First-principles data

crystal  case  functional  remark  reaction barrier [eV]
pristine TiN(100)  reaction C2H5S2* → C2H4 + HS* + S* at a full inhibitor layer of 1,2-ethanedithiol (bound by ethanedithiol → C2H5S2* + ½ H2; 3.4 per nm²), cell footprint 1.78 nm²  r²SCAN+rVV10  this method missed its lab check on layers' densities and losses; a structure isn't fully relaxed; the reference surface relaxed to a lower form  1.71